Calculated properties

formula  space group  case  method  result
CdHgZn2Se4  R3m  -  r2SCAN  heat of formation -0.65 eV per atom
Ge6SiC  P3m1  -1.5% biaxial strain in the (0001) plane  r2SCAN  volume 19.2 Å3/atom